Q: What does PBEsol on HSE06 geometries give for a Cr_Al center in 2H-aluminum nitride (charge +2, spin 1/2, about Cs symmetry, nucleus: N with 1 Cr at 1.79 Å and 3 Al at 1.97 to 2.03 Å, 1.79 Å from the atom with the most spin)?
A: The a_iso(¹⁴N) is -3.38 MHz, the axial part b of the ¹⁴N hyperfine interaction (A∥ = a_iso + 2b) is 1.72 MHz, the CQ(¹⁴N) is -0.64 MHz and the spin-up minus spin-down electron count in the atom's Voronoi cell is -0.007 electrons.